DFT results

Within DFT (r2SCAN), AgAl6 [R-3] is found to have a minimum Al–Al interatomic distance of 2.81 angstrom and a closest Ag–Al contact distance of 2.84 angstrom.
Within DFT (r2SCAN), Bi3OsO7 [P21] is found to have a closest Os–O contact distance of 1.94 angstrom and a closest Bi–O contact distance of 2.17 angstrom.
MnNiSi [Pnma] was studied in DFT (r2SCAN), where its closest Ni–Si contact distance equals 2.25 angstrom and its closest Mn–Si contact distance equals 2.48 angstrom.
Within DFT (r2SCAN), ordered SrGa0.5Al0.5 [P21/m] is found to have a closest Ga–Al contact distance of 2.60 angstrom and a closest Sr–Al contact distance of 3.38 angstrom.